DFT results

HSE predicts that an adatom of Cu on free-standing monolayer 2H-WS2 (remark: such sites, shapes and spins missed their lab check) has a vertical distance of Cu above the outermost atomic plane, charge 0 of 1.45 Å, a Bader charge of Cu for the defect in charge state 0 of 0.34 e, a M_tot (spin only, q = -1) of 0.0 μB, a dNN(Cu–S), q = -1 of 2.46 Å, a vertical distance of Cu above the outermost atomic plane, charge -1 of 1.73 Å and a Bader charge of Cu for the defect in charge state -1 of 0.15 e.